Computed values

cubic zinc-blende ZnO with 41.7% of the cations substituted by Ca, relaxed lattice parameters and positions (zero stress), one Zn28Ca20O48 SQS, no configurational averaging by r2SCAN (remark: not checked against measurements) => energy relative to the wurtzite phase 48.4 meV per formula unit